DFT results

- PtPb2 (I4/mcm), (211) face: r2SCAN+rVV10 work function φ 4.07 eV